DFT results

TiMgTeO6 (No. 102); r2SCAN+U; modulus of rigidity (G) 103 GPa; Young's modulus (Y) 261 GPa
IrNb9Se20 (P-1), scheme: MBD-FI, parts: layers; HSE06 without dispersion (on r2SCAN+rVV10's structures); exfoliation energy (HSE06, no vdW correction) -1.0 meV Å⁻²